| Formula | Case | Functional | Lowest Wiberg bond order from Ga to the ligand's carboxyl O | Highest Wiberg bond order from Ga to the ligand's carboxyl O | Lowest Wiberg bond order from Ga to the ligand's amine N | Highest Wiberg bond order from Ga to the ligand's amine N |
|---|---|---|---|---|---|---|
| neutral complex [Ga(C₂H₄NO₂)₃] in water | octahedral, singlet, ligand bound by 3 amine N and 3 carboxyl O; ligand, in any protonation state: glycinate | ωB97M-V/SMD//B3LYP-D4 with no outer waters | 0.42 | 0.43 | 0.40 | 0.41 |